First-principles data

non-crystalline InGaZnO4, Zn atom (bonded to 5 O; 3.45 Å from the defect) at interstitial H (charge -1; as a hydroxyl; nearest metals Ga at 2.4 Å, Ga at 2.5 Å, Zn at 2.8 Å, Ga at 2.9 Å and Ga at 3.1 Å) by LAK on r2SCAN geometries (remark: such values missed their lab check; a learned potential made the glass; metals trap two of the electrons, and in HSE06 such forms are almost never as stable as charge +1) -> zinc-67 quadrupolar coupling C_Q 24.2 MHz